Calculated properties

[rev-vdW-DF2] Ti(NEtMe)4 adsorbed on bare Cu(111), associative (non-dissociative) adsorption at 0.67 nm⁻²: closest bonding distance of adsorbate N to surface Cu = 2.24 Å